First-principles data

With PBEsol, we obtain for Ni2Ga3 (P-3m1) a formation energy of -0.46 eV per atom.
With WC, we obtain for monoclinic Ge4STe3 (Pm, #6) (remark: doubtful: it includes the strain energy of another functional's geometry) a formation energy of -0.13 eV per atom.
Calculations on tetragonal Sn5STe4 (I4/mmm, #139) with vdW-DF-C09 yield a formation energy of -0.38 eV per atom.
Calculations on monoclinic Cs2SnSe3 (C2/m, #12) with LDA yield a formation energy of -0.91 eV per atom.
Calculations on cubic Al2PAs (P2_13, #198) with PBE yield a formation energy of -0.39 eV per atom.
Calculations on monoclinic ZrPt3Si3Ge (Pm, #6) with vdW-DF-cx (remark: doubtful: it includes the strain energy of another functional's geometry) yield a formation energy of -0.53 eV per atom.
Calculations on Sn4SSe3 (P-1) with rVV10 (remark: doubtful: the k-mesh, or the interpolation on it, may be too coarse) yield a formation energy of -0.54 eV per atom.
Calculations on orthorhombic Al3B3N5P (Amm2, #38) with rev-vdW-DF2 yield a formation energy of -0.53 eV per atom.
With r2SCAN+rVV10, we obtain for rhombohedral Mg6SnO7 (R-3m, #166) (remark: doubtful: it includes the strain energy of another functional's geometry) a formation energy of -2.65 eV per atom.
With PET-OMat-S (machine-learned potential), we obtain for FePtGeSi (P21) a formation energy of -0.28 eV per atom.
Calculations on tetragonal Hf4NbN5 (I4/mmm, #139) with PBE yield a formation energy of -1.72 eV per atom.
With PBE, we obtain for trigonal YScInN3 (P3m1, #156) a formation energy of -1.06 eV per atom.